First-principles data

| Formula | Space group | System | Method | Remark | Log10 of the diffusivity in m²/s (100 °C) | Log10 of the diffusivity in m²/s (400 °C) | Log10 of the diffusivity in m²/s (800 °C) | Activation energy of diffusion (Arrhenius slope at 400 °C) [eV] | Log10 of the diffusion prefactor D0 in m²/s (400 °C) |
|---|---|---|---|---|---|---|---|---|---|
| Ti (titanium) | P6_3/mmc | migration of the helium interstitial, in the (001) plane, where transport is slowest | r²SCAN+rVV10 + harmonic transition-state theory on rescaled r²SCAN geometries and vibrations | not checked against measurements | -10.2 | -8.2 | -7.3 | 0.32 | -5.8 |